Simulation summary

With DFT-HSE06, we obtain for Pt$_{3}$IrS$_{8}$ (space group P2/m) (temperature: 300) a largest principal value of the lattice thermal conductivity tensor at 300 K (HSE06, phonon BTE) of 89.41 W m-1 K-1, an isotropic average of κ$_{l}$ at 300 K in the absence of isotopic disorder (HSE06 Boltzmann transport calculation) of 42.73 W m-1 K-1, a fraction of the scattering of heat-carrying phonons arising from four-phonon (4ph) processes in an HSE06 Boltzmann transport calculation at 300 K of 6.1 %, a phonon MFP at 50% of cumulative κ$_{L}$ at 300 K from the HSE06 Boltzmann transport equation of 171.8 nm, a κ$_{L}$ along a at 300 K (HSE06, BTE) of 28.82 W m-1 K-1 and a lattice thermal conductivity κ$_{b}$ at 300 K from HSE06 BTE calculations of 89.41 W m-1 K-1.
Calculations on Pd2TiO6 (space group P21/m) (temperature: 300) with DFT-HSE06 yield a largest principal value of the lattice thermal conductivity tensor at 300 K (HSE06, phonon BTE) of 45.47 W m-1 K-1, an isotropic average of κ$_{l}$ at 300 K in the absence of isotopic disorder (HSE06 Boltzmann transport calculation) of 23.54 W m-1 K-1, a fraction of the scattering of heat-carrying phonons arising from four-phonon (4ph) processes in an HSE06 Boltzmann transport calculation at 300 K of 8.2 %, a phonon MFP at 50% of cumulative κ$_{L}$ at 300 K from the HSE06 Boltzmann transport equation of 80.7 nm, a κ$_{L}$ along a at 300 K (HSE06, BTE) of 15.12 W m-1 K-1 and a lattice thermal conductivity κ$_{b}$ at 300 K from HSE06 BTE calculations of 45.47 W m-1 K-1.